1. Pt5PdZn4 (P4/mmm), (110) surface, 7.9 Å film: HISS density of states within about 0.2 eV of the Fermi energy 0.225 states/eV per atom
2. Np2Rh2In (P4/mbm), (100) surface, 7.5 Å film: PBEsol density of states within about 0.2 eV of the Fermi energy 2.809 states/eV per atom, spin polarization P close to the Fermi level 75.81 %, highest spin magnetic moment among all atomic sites 3.429 μB
3. Ba4Au3 (R-3m, no. 166): PBEsol density of states within about 0.2 eV of the Fermi energy 0.821 states/eV per atom, arithmetic mean of the Voigt and Reuss shear moduli 11.93 GPa, Hill-averaged Young's modulus 31.47 GPa, C11 45.08 GPa, C12 21.01 GPa, C13 21.98 GPa
4. NbPtSi (Pnma, no. 62), (010) facet, slab thickness = 5.7 Å: PBEsol density of states within about 0.2 eV of the Fermi energy 0.822 states/eV per atom
5. LaGa3 (C2/m), (100) surface, 10.9 Å film: PBEsol+D3(BJ) density of states within about 0.2 eV of the Fermi energy 0.385 states/eV per atom
6. LaPt2Ge (Pnma, no. 62), (001) facet, slab thickness = 8.8 Å: HSE06 density of states within about 0.2 eV of the Fermi energy 0.278 states/eV per atom
7. U2W (I4/mmm, no. 139), (100) facet, slab thickness = 6.8 Å: PBEsol density of states within about 0.2 eV of the Fermi energy 2.326 states/eV per atom
8. La5Sn2Ge (Pbam, no. 55), (010) facet, slab thickness = 6.3 Å: r2SCAN density of states within about 0.2 eV of the Fermi energy 1.155 states/eV per atom
9. Y2SiS (I41/amd, no. 141), (001) facet, slab thickness = 11.3 Å: optB88-vdW density of states within about 0.2 eV of the Fermi energy 0.138 states/eV per atom
10. TiCoAl (P63/mmc), (10-10) surface, 7.2 Å film: vdW-DF2 density of states within about 0.2 eV of the Fermi energy 0.664 states/eV per atom
11. Hf2GaN (R-3m, no. 166), (11-20) facet, slab thickness = 4.8 Å: BLYP density of states within about 0.2 eV of the Fermi energy 0.523 states/eV per atom
12. YNi2CuGa4 (R-3m), (10-10) surface, 4.7 Å film: r2SCAN density of states within about 0.2 eV of the Fermi energy 0.359 states/eV per atom
13. NiCu4Al2 (R3m), (11-20) surface, 4.0 Å film: PBEsol density of states within about 0.2 eV of the Fermi energy 0.720 states/eV per atom
14. Mn2Ga3 (P4/m, no. 83), (100) facet, slab thickness = 9.0 Å: HSE06 density of states within about 0.2 eV of the Fermi energy 0.329 states/eV per atom, spin polarization P close to the Fermi level -20.92 %, highest spin magnetic moment among all atomic sites 4.237 μB
15. ZrTaC2, (010)-oriented film, about 9 Å thick, with molybdenum in place of the outermost tantalum: GAM density of states within about 0.2 eV of the Fermi energy 0.340 states/eV per atom
16. TiNi4 (I4/m, no. 87), (110) facet, slab thickness = 4.0 Å: r2SCAN (remark: doubtful: the average over energy may be far from the value at the Fermi level itself, and can even change the other way) density of states within about 0.2 eV of the Fermi energy 1.353 states/eV per atom
17. ZrTa5C6 (Cmmm), (010) surface, 13.4 Å film: PBEsol density of states within about 0.2 eV of the Fermi energy 0.305 states/eV per atom
18. BaSn2Ge2 (I4/mmm, no. 139): LDA density of states within about 0.2 eV of the Fermi energy 0.396 states/eV per atom
19. Mo2Pd3, (001) film, about 10 Å thick ({100} on the underlying cubic axes): LDA density of states within about 0.2 eV of the Fermi energy 0.877 states/eV per atom
20. Ba2O (P4/nmm, no. 129), (100) facet, slab thickness = 5.1 Å: PBEsol density of states within about 0.2 eV of the Fermi energy 1.101 states/eV per atom
21. Nb5In2 (C2/m, no. 12), (100) facet, slab thickness = 5.0 Å: r2SCAN (remark: doubtful) density of states within about 0.2 eV of the Fermi energy 1.143 states/eV per atom
22. Hf3S4Te2 (C2/m): rev-vdW-DF2 density of states within about 0.2 eV of the Fermi energy 0.151 states/eV per atom
23. Hf5Zn (P4/mmm, no. 123), (110) facet, slab thickness = 4.4 Å: PBEsol density of states within about 0.2 eV of the Fermi energy 1.263 states/eV per atom
24. Y3PdAg2 (P4/mmm, no. 123), (110) facet, slab thickness = 10.0 Å: HSEsol density of states within about 0.2 eV of the Fermi energy 0.666 states/eV per atom
25. Ag8As (I4/mmm, no. 139), (100) facet, slab thickness = 4.3 Å: HSE06 (remark: doubtful) density of states within about 0.2 eV of the Fermi energy 0.358 states/eV per atom
26. PdNi5 (P-62m, no. 189), (10-10) facet, slab thickness = 7.5 Å: PBEsol+SOC density of states within about 0.2 eV of the Fermi energy 1.672 states/eV per atom, highest spin magnetic moment among all atomic sites 0.825 μB, largest orbital moment magnitude on any atom 0.116 μB
27. Ca3YZr2N6 (C2/m, no. 12), (010) facet, slab thickness = 5.0 Å: LDA density of states within about 0.2 eV of the Fermi energy 0.607 states/eV per atom
28. In2AlTe4 (I-42m, no. 121): LDA density of states within about 0.2 eV of the Fermi energy 0.321 states/eV per atom
29. HfTaS2Se2 (Cm, no. 8): r2SCAN+rVV10 density of states within about 0.2 eV of the Fermi energy 0.346 states/eV per atom
30. TiNb (P4/nmm, no. 129): r2SCAN+rVV10 density of states within about 0.2 eV of the Fermi energy 1.563 states/eV per atom, Fermi-surface average of vF 3.453 10⁵ m/s
31. La6PS5 (C2/m), (010) surface, 18.6 Å film: N12 density of states within about 0.2 eV of the Fermi energy 0.740 states/eV per atom
32. CaIr2In7 (I4/mmm, no. 139), (100) facet, slab thickness = 9.1 Å: PBEsol density of states within about 0.2 eV of the Fermi energy 0.555 states/eV per atom